| formula | symmetry | case | theory | remark | CBM effective mass [m0] |
|---|---|---|---|---|---|
| Pb4Zr2Sb2O13 | Imm2, no. 44 | at a pressure of 3 GPa | GLLB-SC | - | 0.39 |
| Li3NbS4 | P-43m, no. 215 | (001)-plane biaxial strain: +1.5% | optB88-vdW | doubtful | 1.93 |
| Ba2TiSnO6 | P4/mmm, no. 123 | +2.4% strain along the [001] axis, no transverse cell relaxation | DFT (PBE) | - | 0.38 |
| calcite-type GaBO3 | R-3c | +2.4% biaxial strain in the (0001) plane | r2SCAN meta-GGA | - | 0.52 |
| Lu2Ge2O5 | P-3m1, no. 164 | at a pressure of 2 GPa | r2SCAN meta-GGA | - | 0.40 |
| TeSe2 | P43212 | +1% biaxial strain in the (110) plane | AM05 | doubtful | 0.24 |
| anhydrite (CaSO4) | Cmcm, no. 63 | (100)-plane biaxial strain: +1% | r2SCAN+rVV10 | - | 0.51 |
| CdZnSi4O10 | Amm2, no. 38 | - | r2SCAN meta-GGA | - | 0.44 |
| SrAl2PbO6 | I-42m, no. 121 | lattice parameters set to SrAl2TiO6 values | r2SCAN meta-GGA | - | 0.33 |
| AlB3N4 | Imm2, no. 44 | at a pressure of 2 GPa | PBEsol+D3(BJ) | - | 0.56 |
| BeBrCl | Ima2, no. 46 | under uniaxial strain of +2% in the [001] direction | r2SCAN+D3(BJ) | - | 0.55 |
| GeSe | - | sheet, under an in-plane biaxial strain of +3% | r2SCAN+rVV10 | - | 0.23 |